Task: estimate the HSE06 result for Sb substituting for Hg in ordered Cd0.5Hg0.5Te [P3121] (substitution level 1/9) (remark: doubtful: it includes the strain energy of another functional's geometry).
Answer: ΔE_sub 1.80 eV

Q: What does PET-OMat-S (machine-learned potential) give for a substitutional Sc impurity in hcp iron [P63/mmc] (substitution level 1/36) (remark: doubtful: it relaxed to a cell whose proportions differ from the given one's by over 8%)?
A: The ΔE_sub is 0.95 eV.